Simulation summary

Crystal & Theory & Remark & Reaction energy relative to isolated adsorbed species, without coadsorbate interactions [eV] \\
\hline
the reaction CHCCHC* → CCHCC* + H* on Al/Ir-terminated IrAl(110) & RPBE//rev-vdW-DF2 & not checked against measurements & 0.38 \\